Within r²SCAN+rVV10, monoclinic ZrO2 (P21/c) with 6.25% of its metal sites occupied by Si and 1.56% of its O sites empty, the vacancies being uncompensated (fully relaxed Zr30Si2O63 supercell, one special quasi-random structure) is found to have a mean Born effective charge on Si atoms of 3.33 e, a mean Born effective charge on Zr atoms of 5.29 e and a mean Born effective charge on O atoms of -2.62 e.

gaseous CaBr2 was studied in PBE0-D3(BJ), where its Ca-Br bond length (central atom to ligand) equals 2.600 angstrom, its intrinsic atomic orbital (IAO) charge of the central Ca atom equals 1.79 e and its q_Bader(Ca), central atom equals 1.61 e.

Within r²SCAN+rVV10, CoCp2 adsorbed on Si(100)-(2×1), with one Cl on each dimer atom (coverage 0.85 per nm², intact) (remark: the gap nearly closes, so it's sensitive to the cell and method) is found to have a Bader charge on the adsorbate (net, positive for electron loss) of 0.47 e, an adsorption-induced vacuum level shift of -1.93 eV and an absolute Hirshfeld spin moment of the adsorbate of 0.49 μ_B.

The reaction Ga(CH3)2* + F* → Ga vacancy + GaF(CH3)2(g) at a top Ga atom (originally bonded to 5 F) on GaF3(01-12) at its fivefold site (2.01 nm² cell) was studied in RPBE//r²SCAN+rVV10 (remark: not checked against measurements; a state may be metastable), where its energy change on desorption of the etch product equals 0.80 eV.

Ta9Ni2S6 (space group No. 189) (geometry optimized at the r²SCAN level) was studied in HSE06 + Boltzmann transport with a constant relaxation time (remark: the same calculation in r2SCAN missed its lab check on Hall coefficients for a constant mean free path; so anisotropic that a polycrystal's value can lie far from the mean), where its ordinary Hall coefficient for B ∥ a and ω_cτ ≪ 1 at 295 K (R_H < 0 for electrons) equals 0.822 ×10⁻¹⁰ m³/C, its initial slope dρ_H/dB of the ordinary Hall resistivity at 295 K for B ∥ c (negative if electron-like) equals 153 ×10⁻¹⁰ m³/C and its ordinary Hall coefficient R_0 in the weak-field limit at 295 K, averaged over directions (negative for electron-like carriers) equals 51.6 ×10⁻¹⁰ m³/C.

Within r²SCAN, an In atom (with a share of the trapped electrons; neighbours O at 2.12, 2.16, 2.33 and 2.39 Å; nearest metal Ga at 2.64 Å; 2.3 Å from the defect) at an O vacancy holding one H (charge -1; as H on metal; the missing O was bonded to 2 In and 2 Zn; nearest metals Zn at 2.0 Å, In at 2.3 Å, In at 2.4 Å, Ga at 2.5 Å and Zn at 2.6 Å) in amorphous In-Ga-Zn-O (In:Ga:Zn = 3:1:1) (remark: not checked against measurements; a learned potential made the glass; it may ionize in a larger cell; metals trap two of the electrons, and in HSE06 such forms are almost never as stable as charge +1; without the cell's charged background, about 0.2 eV higher per unit of positive charge; with the core hole its sign may differ) is found to have an initial-state indium 1s core-electron binding energy minus its mean value in the film without defects of 0.29 eV and an initial-state chemical shift of the In 1s XPS binding energy from the same atom's defect-free value of -0.09 eV.

A Ga atom (with a share of the trapped electrons; neighbours O at 1.88, 1.93 and 1.94 Å; nearest metal Zn at 2.40 Å; 1.53 Å from the defect) at an O vacancy holding one H (charge -1; as H on metal; the missing O was bonded to 2 In and 1 Zn; nearest metals Zn at 1.4 Å, Ga at 1.5 Å, In at 2.4 Å, Zn at 2.9 Å and Zn at 3.5 Å) in amorphous InGaZnO4 generated with a cooling rate of 3 K/ps was studied in r²SCAN (remark: not checked against measurements; a learned potential made the glass; metals trap two of the electrons, and in HSE06 such forms are almost never as stable as charge +1; without the cell's charged background, about 0.2 eV higher per unit of positive charge; with the core hole its sign may differ), where its initial-state gallium 1s core-electron binding energy minus its mean value in the film without defects equals 0.01 eV and its initial-state chemical shift of the Ga 1s XPS binding energy from the same atom's defect-free value equals 0.18 eV.

Within HSE06 on r²SCAN+rVV10 geometries, (La,Ti):Hf0.5Zr0.5O2, tetragonal P42/nmc, 12.5% La plus 6.25% Ti cation-site substitution with compensating vacancies on 3.12% of O sites (fully relaxed Hf13Zr13La4Ti2O62 supercell, one special quasi-random structure) (remark: not checked against measurements; the tetragonal cell is distorted, and is tetragonal only on average) is found to have a calculated energy gap (counting any defect levels) of 4.86 eV.